Calculated properties

crystal & functional & remark & 0 K bond dissociation energy [eV] \\
\hline
gas-phase SeI homolysis to Se and I & r²SCAN-D4//ωB97X-D3(BJ) & not checked against measurements & 2.15 \\